Computed values

crystal  space group  system  functional  remark  mean electron mass [electron masses]  experimental value
MoSe2  -  sheet, +1.2% uniaxial strain in its plane, at right angles to a shortest lattice vector  PW91  -  0.51  -
lithium aluminum telluride  R3m, rhombohedral  -  PBEsol  -  0.14  -
Cs2SnCdI6  P4/m, tetragonal  -  PBEsol  -  0.36  -
ordered Ga0.5Al0.5P  P3m1, trigonal  +2.4% biaxial strain in the (11-20) plane  PBEsol  doubtful  0.29  -
ordered In0.25Al0.75P  Pm, monoclinic  at 1 GPa  GLLB-SC  -  0.33  -
8H-silicon carbide  -  -  PBE+D3(BJ)  -  0.38  SiC (alpha, wurtzite, P63mc): electron mass = 0.6 m_e (300 K)
YPb2TaO6  Amm2  -  PW91  -  0.43  -
ordered LiTa0.5Nb0.5O3  R3, rhombohedral  +2.4% biaxial strain in the (0001) plane, other dimensions held  PBEsol  -  1.17  -
ordered Cd0.4Zn0.6Se0.8Te0.2  Imm2, orthorhombic  +3% biaxial strain in the (001) plane, other dimensions held  revPBE  -  0.06  -
Sr2TiPbO6  Amm2  -  mBJ  -  0.47  -
Ge3ZrO8  P-4m2, tetragonal  on the lattice of Hf3ZrO8  r2SCAN  doubtful: the gap is so narrow that the bands may be inverted  0.12  -
ordered SrHf0.5Zr0.5O3  P4/mmm, tetragonal  at 5 GPa  revPBE  -  0.49  -
Zn4Se3Te  Cm  -  LDA  -  0.09  -
ScGa2Al3N6  P3m1, trigonal  -  PBE  doubtful  1.04  -
CaCH2S3Cl  C2/m, monoclinic  -  r2SCAN  -  0.70  -
SrPbTi2O6  P4/mmm  +2.4% biaxial strain in the (001) plane  r2SCAN  -  0.71  -